{"formula": "Ge9C", "sg": "R3m", "case": "in the unit cell of Si9C", "xc": "r2SCAN+rVV10+SOC", "average DOS within approximately ±0.2 eV of the Fermi level [states/eV per atom]": 0.055}
{"formula": "V2Zn5Fe", "sg": "C222", "xc": "v2-sregTM", "remark": "doubtful", "average DOS within approximately ±0.2 eV of the Fermi level [states/eV per atom]": 0.534, "spin polarization around the Fermi energy [%]": 44.95, "maximum spin magnetic moment on a single atom [μB]": 2.210}
{"formula": "YSi2", "sg": "P6/mmm", "case": "+1.6% uniaxial strain along [0001]", "xc": "TPSS", "average DOS within approximately ±0.2 eV of the Fermi level [states/eV per atom]": 0.569, "mean magnitude of the group velocity on the Fermi surface [10⁵ m/s]": 7.156}
{"formula": "Ni3Pb", "sg": "P6_3/mmc", "xc": "PBEsol+SOC", "average DOS within approximately ±0.2 eV of the Fermi level [states/eV per atom]": 0.716}